r2SCAN with semicore states predicts that a Zn atom (bonded to 4 O at 1.93 to 2.04 Å) (the higher in coupling of 2 such) in amorphous Ga-Zn-O with Ga:Zn = 1:5 (no defects, quench #2) (remark: such values missed their lab check; a learned potential made the glass) has a C_Q (e²qQ/h) of ⁶⁷Zn of 23.8 MHz.
LAK on r2SCAN geometries predicts that a Zn atom (with a share of the trapped electrons; neighbours O at 1.92, 1.96 and 1.98 Å; nearest metal Ga at 2.41 Å; 2.19 Å from the defect) at interstitial H (charge -1; as a hydroxyl; nearest metals Zn at 2.2 Å, Zn at 2.4 Å, Zn at 2.4 Å, Ga at 2.6 Å and In at 2.9 Å) in amorphous phase of In-Ga-Zn-O with 1:1:4 cation stoichiometry (remark: such values missed their lab check; a learned potential made the glass; it may ionize in a larger cell; metals trap two of the electrons, and in HSE06 such forms are almost never as stable as charge +1) has a C_Q (e²qQ/h) of ⁶⁷Zn of 14.5 MHz and an asymmetry ηQ of the quadrupole coupling tensor of 0.59.
LAK on r2SCAN geometries gives a Zn atom (bonded to 4 O at 1.86 to 2.00 Å) in amorphous phase of In-Ga-Zn-O with 2:1:1 cation stoichiometry (no defects, quench #4) (remark: such values missed their lab check; a learned potential made the glass) a C_Q (e²qQ/h) of ⁶⁷Zn of -23.9 MHz.
LAK on r2SCAN geometries gives a Zn atom (bonded to 4 O; 3.75 Å from the defect) at interstitial H (charge -1; as H on metal; nearest metals Ga at 1.6 Å, Zn at 2.0 Å, In at 2.7 Å, Zn at 3.0 Å and Zn at 3.3 Å) in amorphous phase of In-Ga-Zn-O with 4:2:3 cation stoichiometry (remark: such values missed their lab check; a learned potential made the glass; usually not the lowest form at this charge) a C_Q (e²qQ/h) of ⁶⁷Zn of 22.7 MHz.
HSE06 on r2SCAN geometries predicts that a Zn atom (neighbours O at 1.95, 1.99, 2.03 and 2.05 Å; nearest metal In at 3.02 Å; 2.24 Å from the defect) at interstitial H (charge +1; as a hydroxyl; nearest metals Zn at 2.2 Å, Zn at 2.5 Å, In at 2.6 Å, In at 2.7 Å and Ga at 2.9 Å) in amorphous phase of In-Ga-Zn-O with 5:1:6 cation stoichiometry (remark: such values missed their lab check; a learned potential made the glass) has a C_Q (e²qQ/h) of ⁶⁷Zn of 23.6 MHz and an asymmetry ηQ of the quadrupole coupling tensor of 0.71.
HSE06 on r2SCAN geometries predicts that a Zn atom (bonded to 4 O at 1.92 to 2.03 Å) in amorphous phase of In-Ga-Zn-O with 2:1:3 cation stoichiometry (no defects, quench #2) (remark: such values missed their lab check; a learned potential made the glass) has a C_Q (e²qQ/h) of ⁶⁷Zn of 14.5 MHz.
r2SCAN meta-GGA predicts that a Zn atom (bonded to 4 O at 1.92 to 2.04 Å) in amorphous In-Zn-O with In:Zn = 1:1 (no defects, quench #2) (remark: such values missed their lab check; a learned potential made the glass) has a C_Q (e²qQ/h) of ⁶⁷Zn of 21.3 MHz and an asymmetry ηQ of the quadrupole coupling tensor of 0.31.
LAK on r2SCAN geometries gives a Zn atom (with a share of the trapped electrons; neighbours O at 1.94, 2.14 and 2.19 Å; nearest metal In at 2.58 Å; 3.68 Å from the defect) at interstitial H (charge -1; as a hydroxyl; nearest metals Ga at 2.5 Å, Ga at 2.5 Å, Zn at 2.6 Å, Zn at 3.0 Å and In at 3.3 Å) in InGaZnO4 in the amorphous state (remark: such values missed their lab check; a learned potential made the glass; it may ionize in a larger cell; metals trap two of the electrons, and in HSE06 such forms are almost never as stable as charge +1; includes a lasting rearrangement of the glass) a C_Q (e²qQ/h) of ⁶⁷Zn of -22.5 MHz and an asymmetry ηQ of the quadrupole coupling tensor of 0.82.
LAK on r2SCAN geometries predicts that a Zn atom (with a share of the trapped electrons; neighbours O at 2.03, 2.03 and 2.07 Å; nearest metal In at 2.62 Å; 2.39 Å from the defect) at interstitial H (charge -1; as a hydroxyl; nearest metals Zn at 2.4 Å, In at 2.6 Å, Zn at 2.6 Å, In at 2.7 Å and Zn at 2.9 Å) in amorphous phase of In-Ga-Zn-O with 5:1:3 cation stoichiometry (remark: such values missed their lab check; a learned potential made the glass; it may ionize in a larger cell; metals trap two of the electrons, and in HSE06 such forms are almost never as stable as charge +1; includes a lasting rearrangement of the glass) has a C_Q (e²qQ/h) of ⁶⁷Zn of 23.2 MHz and an asymmetry ηQ of the quadrupole coupling tensor of 0.42.
r2SCAN meta-GGA gives a Zn atom (neighbours O at 1.91, 1.98 and 2.05 Å; H at 1.65 Å; nearest metal Ga at 3.03 Å; 1.65 Å from the defect) at interstitial H (charge -1; as H on metal; nearest metals Zn at 1.7 Å, Zn at 1.7 Å, Zn at 2.4 Å, Zn at 3.1 Å and In at 3.1 Å) in amorphous phase of In-Ga-Zn-O with 1:3:2 cation stoichiometry (remark: such values missed their lab check; a learned potential made the glass; usually not the lowest form at this charge; the sign means little, as η is near 1) a C_Q (e²qQ/h) of ⁶⁷Zn of -20.2 MHz and an asymmetry ηQ of the quadrupole coupling tensor of 1.
HSE06 on r2SCAN geometries gives a Zn atom (bonded to 4 O at 1.91 to 2.06 Å) in amorphous In-Ga-Zn oxide (In:Ga:Zn = 10:1:1) (defect-free, quenched sample 3) (remark: such values missed their lab check; a learned potential made the glass; the sign means little, as η is near 1) a C_Q (e²qQ/h) of ⁶⁷Zn of -19.6 MHz.
LAK on r2SCAN geometries predicts that a Zn atom (bonded to 4 O at 1.93 to 2.03 Å) in amorphous In-Ga-Zn oxide (In:Ga:Zn = 1:1:2) (defect-free, quenched sample 2) (remark: such values missed their lab check; a learned potential made the glass) has a C_Q (e²qQ/h) of ⁶⁷Zn of 18.5 MHz.
r2SCAN meta-GGA gives a Zn atom (bonded to 4 O at 1.95 to 2.13 Å) in amorphous In-Ga-Zn oxide (In:Ga:Zn = 1:3:6) (defect-free, quenched sample 4) (remark: such values missed their lab check; a learned potential made the glass) a C_Q (e²qQ/h) of ⁶⁷Zn of -22.3 MHz and an asymmetry ηQ of the quadrupole coupling tensor of 0.49.
LAK on r2SCAN geometries predicts that a Zn atom (neighbours O at 1.92, 1.93 and 2.02 Å; H at 1.60 Å; nearest metal Zn at 2.64 Å; 1.6 Å from the defect) at an O vacancy holding two H (charge +2; as one H on metal and a hydroxyl; the missing O was bonded to 2 In and 2 Zn; nearest metals Zn at 1.8 Å, Zn at 2.3 Å, In at 2.5 Å, In at 2.6 Å and Zn at 2.8 Å) in amorphous In-Zn-O with In:Zn = 1:3 (remark: such values missed their lab check; a learned potential made the glass) has a C_Q (e²qQ/h) of ⁶⁷Zn of 15.2 MHz and an asymmetry ηQ of the quadrupole coupling tensor of 0.70.
r2SCAN meta-GGA predicts that a Zn atom (bonded to 4 O; 3.37 Å from the defect) at interstitial H (charge -1; as H on metal; nearest metals Ga at 1.6 Å, Zn at 2.1 Å, In at 3.1 Å, Zn at 3.2 Å and In at 3.3 Å) in amorphous phase of In-Ga-Zn-O with 3:1:2 cation stoichiometry (remark: such values missed their lab check; a learned potential made the glass; usually not the lowest form at this charge; includes a lasting rearrangement of the glass) has a C_Q (e²qQ/h) of ⁶⁷Zn of 13.1 MHz and an asymmetry ηQ of the quadrupole coupling tensor of 0.27.
HSE06 on r2SCAN geometries predicts that a Zn atom (bonded to 4 O; 3.71 Å from the defect) at an O vacancy holding one H (charge -1; as H on metal; the missing O was bonded to 3 In and 1 Ga; nearest metals Ga at 1.7 Å, In at 2.4 Å, In at 2.6 Å, In at 2.9 Å and In at 3.4 Å) in amorphous phase of In-Ga-Zn-O with 3:1:1 cation stoichiometry (remark: such values missed their lab check; a learned potential made the glass; it may ionize in a larger cell; metals trap two of the electrons, and in HSE06 such forms are almost never as stable as charge +1; includes a lasting rearrangement of the glass) has a C_Q (e²qQ/h) of ⁶⁷Zn of -28.0 MHz.
r2SCAN meta-GGA gives a Zn atom (bonded to 4 O; 2.79 Å from the defect) at interstitial H (charge +1; as a hydroxyl; nearest metals Ga at 2.4 Å, Ga at 2.4 Å, Zn at 2.4 Å, Ga at 2.7 Å and Zn at 2.8 Å) in amorphous phase of In-Ga-Zn-O with 1:2:1 cation stoichiometry (remark: such values missed their lab check; a learned potential made the glass) a C_Q (e²qQ/h) of ⁶⁷Zn of -14.6 MHz and an asymmetry ηQ of the quadrupole coupling tensor of 0.15.
LAK on r2SCAN geometries gives a Zn atom (bonded to 4 O; to 5 O without the defect; 2.02 Å from the defect) at an O vacancy (charge +2; the missing O was bonded to 1 Ga and 3 Zn; nearest metals Ga at 1.8 Å, Zn at 2.0 Å, Zn at 2.2 Å, Zn at 2.7 Å and In at 3.6 Å) in amorphous phase of In-Ga-Zn-O with 2:1:2 cation stoichiometry (remark: such values missed their lab check; a learned potential made the glass) a C_Q (e²qQ/h) of ⁶⁷Zn of 12.2 MHz.
LAK on r2SCAN geometries gives a Zn atom (bonded to 4 O; 2.71 Å from the defect) at interstitial H (charge -1; as a hydroxyl; nearest metals Zn at 2.4 Å, Zn at 2.5 Å, In at 2.6 Å, Zn at 2.7 Å and In at 2.9 Å) in amorphous In-Zn-O with In:Zn = 1:5 (remark: such values missed their lab check; a learned potential made the glass; it may ionize in a larger cell; metals trap two of the electrons, and in HSE06 such forms are almost never as stable as charge +1) a C_Q (e²qQ/h) of ⁶⁷Zn of 28.7 MHz.
r2SCAN meta-GGA gives a Zn atom (bonded to 3 O; to 4 O without the defect; 2.67 Å from the defect) at an O vacancy holding one H (charge +1; as H on metal; the missing O was bonded to 2 Ga and 2 Zn; nearest metals Ga at 1.8 Å, Zn at 2.0 Å, Ga at 2.5 Å, Zn at 2.7 Å and Zn at 2.9 Å) in amorphous Ga-Zn-O with Ga:Zn = 1:1 (remark: such values missed their lab check; a learned potential made the glass) a C_Q (e²qQ/h) of ⁶⁷Zn of 50.4 MHz and an asymmetry ηQ of the quadrupole coupling tensor of 0.31.
LAK on r2SCAN geometries predicts that a Zn atom (neighbours O at 1.99, 2.02 and 2.04 Å; H at 1.62 Å; nearest metal In at 2.90 Å; 1.62 Å from the defect) at an O vacancy holding one H (charge +1; as H on metal; the missing O was bonded to 3 In and 1 Zn; nearest metals Zn at 1.8 Å, In at 2.1 Å, In at 2.3 Å, In at 2.6 Å and In at 3.4 Å) in amorphous In-Zn oxide (In:Zn = 2:1) (remark: such values missed their lab check; a learned potential made the glass; the sign means little, as η is near 1) has a C_Q (e²qQ/h) of ⁶⁷Zn of -20.9 MHz and an asymmetry ηQ of the quadrupole coupling tensor of 0.95.